{"formula": "ordered GeS0.5Te0.5", "sg": "#9", "case": "Li_i^{×}, 32-atom cell", "xc": "DFT (LDA)", "computed maximum gap around the Fermi energy [eV]": 0.345, "computed energy gap between occupied and unoccupied states [eV]": 0.000}
{"formula": "chalcopyrite CdSiAs2", "sg": "#122", "case": "Mo_Cd, 10% Mo", "xc": "DD-PBE0", "computed maximum gap around the Fermi energy [eV]": 0.582, "computed energy gap between occupied and unoccupied states [eV]": 0.582, "experiment": "undoped CdSiAs2 (chalcopyrite, I-42d): band gap = 1.55 eV (298 K, direct)"}
{"formula": "karrooite (Ti2MgO5)", "sg": "#63", "xc": "DSH", "computed maximum gap around the Fermi energy [eV]": 5.985, "computed energy gap between occupied and unoccupied states [eV]": 5.985, "experiment": "band gap = 3.6 eV (298 K)"}
{"formula": "CaPb2Br6", "case": "sheet", "xc": "HISS", "computed maximum gap around the Fermi energy [eV]": 4.275, "computed energy gap between occupied and unoccupied states [eV]": 4.275}
{"formula": "ordered AlP0.25As0.75", "sg": "#6", "case": "V_P^{×}, 32-atom cell", "xc": "DD-RSH-CAM", "computed maximum gap around the Fermi energy [eV]": 1.080, "computed energy gap between occupied and unoccupied states [eV]": 0.000}
{"formula": "K2LiGaAs2", "sg": "Cmce", "case": "Pb substituting for Ga, 1 in 4", "xc": "hybrid DFT (HSE06)", "computed maximum gap around the Fermi energy [eV]": 0.337, "computed energy gap between occupied and unoccupied states [eV]": 0.210, "total spin moment per cell [μB]": 0.998, "max. atomic spin moment ms [μB]": 0.093}
{"formula": "Cu2NaH2Se2O10", "sg": "#12", "case": "V_O^{×} (site 1 of 4), 34-atom cell", "xc": "hybrid DFT (HSE06)", "remark": "doubtful: a hybrid seldom loses a moment, so this one has probably kept a false state from its start", "computed maximum gap around the Fermi energy [eV]": 1.147, "computed energy gap between occupied and unoccupied states [eV]": 0.536, "total spin moment per cell [μB]": 0.006, "max. atomic spin moment ms [μB]": 0.500}
{"formula": "Zn2GeTe4", "sg": "#121", "case": "V_Te^{×}, 35-atom cell", "xc": "DFT-PBEsol", "computed maximum gap around the Fermi energy [eV]": 0.373, "computed energy gap between occupied and unoccupied states [eV]": 0.373}